Li2TeI6 in R-3; rVV10; hole eff. mass (directional harmonic avg.): 1.810 m0; Hill shear modulus: 9.19 GPa; VRH-averaged elastic modulus E: 23.44 GPa; elastic tensor component C$_{11}$: 35.24 GPa; elastic tensor component C$_{12}$: 10.92 GPa
CoPdSi$_2$ in Pmc2$_1$; PBEsol; ΔH$_f$: -0.64 eV/atom
MnGa in P2$_1$3, at 5 GPa; HSE06 (remark: without LO-TO splitting); highest phonon wavenumber at q = 0 (without LO–TO splitting): 233 cm-1
LaPdSi in P$\bar{6}$m2, uniaxial strain ε = -2.4% along [1$\bar{1}$00]; r2SCAN; average DOS within approximately ±0.2 eV of the Fermi level: 0.638 states/eV per atom; average electron speed at the Fermi level: 4.393 10⁵ m/s; E(ε) − E(0): 3.282 meV/atom; applied uniaxial stress (σ > 0 for tension): -1.981 GPa
GeSiCSn in Cc, at 5 GPa; HISS; computed bandgap energy: 0.72 eV
FeBi$_2$ in Pnnm; BLYP (remark: doubtful: it includes the strain energy of another functional's geometry); ΔH$_f$: 0.32 eV/atom
W$_2$C in I4/mcm; r2SCAN; average DOS within approximately ±0.4 eV of the Fermi level: 0.478 states/eV per atom; maximum zone-centre vibrational frequency of the computational cell: 676.7 cm-1
InNbO$_3$ in P4mm; MACE-MPA-0 (machine-learned potential) (remark: doubtful: it relaxed to a cell whose proportions differ from the given one's by over 8%); atomic volume: 16.1 Å^3/atom
SrZn$_2$O$_3$ in Immm; PBEsol; bulk modulus B$_0$: 132 GPa
argyrodite Li$_6$PO$_5$Cl; SevenNet-0+D3(BJ) (machine-learned potential); atomic volume: 10.6 Å^3/atom
SrPd$_2$P$_4$ in I4/mmm; r2SCAN (remark: doubtful); electrical resistivity at 300 K: 71.0 μΩ·cm
SrSnN in P4/nmm; r2SCAN; ΔH$_f$: -0.58 eV/atom
Zn$_3$Hg$_2$Te$_5$ in R3m; SCAN0; computed E$_g$^dir: 1.586 eV
Li6YLuAs4 in C2/m; WC; enthalpy of mixing ΔH$_{mix}$ from the P$\bar{3}$m1 end members Li$_3$YAs$_2$ and Li$_3$LuAs$_2$: 0.852 meV/atom
VS$_2$ in R3m, uniaxial strain ε = -3.6% along [1$\bar{1}$00]; SCAN+rVV10; average DOS within approximately ±0.2 eV of the Fermi level: 0.184 states/eV per atom; average electron speed at the Fermi level: 1.651 10⁵ m/s; spin polarization P close to the Fermi level: -64.24 %; maximum local spin moment: 0.979 μB
CdAl2GeSbAs3 in Cm; PET-OMat-S (machine-learned potential); Hill shear modulus: 29.33 GPa; VRH-averaged elastic modulus E: 74.52 GPa; maximum zone-centre vibrational frequency of the computational cell: 327.8 cm-1; ν$_{VRH}$: 0.270; aggregate compressional wave velocity V$_P$: 4.495 km/s; transverse wave speed c$_T$ in a polycrystalline solid: 2.522 km/s